DFT results

CaBe2Ge2-type Pt2SrAs2 was studied in PBE, where its formation energy equals -0.76 eV/atom. Within G0W0@r2SCAN, potassium lithium sulfide (K2Li4S3) in I4/mmm is found to have a calculated smallest vertical QP gap minus fundamental QP gap (G₀W₀ without e–h interaction) of 0.03 eV. Within r2SCAN, YbMnB4 in Cmmm is found to have a maximum local magnetic moment of 2.04 Bohr magnetons, a saturation magnetic polarisation Js of 0.00 T, an abs((N_↑ − N_↓)/(N_↑ + N_↓)) at EF of 0.0 % and an energy of the lowest non-ferromagnetic order relative to the ferromagnetic state of -72 meV per magnetic atom. CrO2 in I4/m was studied in PBE, where its maximum local magnetic moment equals 1.72 Bohr magnetons, its saturation magnetic polarisation Js equals 0.66 T, its abs((N_↑ − N_↓)/(N_↑ + N_↓)) at EF equals 100 % and its energy of the lowest non-ferromagnetic order relative to the ferromagnetic state equals 44 meV per magnetic atom. As measured, CrO2 (P42/mnm) has a saturation magnetisation of 0.647 T (298 K). Within r2SCAN, Ir2MnAl in Pm-3m is found to have a theoretical density of 14.10 g/cm^3, an energy relative to the most stable decomposition products of 26 meV atom⁻¹, an E_coh per atom of 6.01 eV/atom and a DOS at EF of 0.41 per eV per atom. Within r2SCANh, calcium hafnate in Cmcm is found to have a calculated E_gap of 4.50 eV. cesium potassium gold fluoride (Cs2KAuF6) in P4/mmm was studied in HSE06, where its calculated smallest direct gap equals 2.34 eV. Ra(N3)2 in I422 was studied in DD-RSH-CAM with spin-orbit coupling, where its calculated DD-RSH-CAM minimum direct gap minus fundamental gap equals 0.15 eV.